Simulation summary

r2SCAN run on Ca6In5Al (Cmmm) finished: field gradient Vzz (Al) = -0.07 ×10²¹ V/m², field gradient's asymmetry (Al) = 0.51, quadrupole coupling size (Al) = 0.260 MHz, highest NQR line (Al) = 0.075 MHz
r2SCAN run on Y5CS5 (C2/m) finished: mean Bader basin volume (Y) = 14.6 Å³, mean Bader basin volume (C) = 22.9 Å³, mean Bader basin volume (S) = 29.5 Å³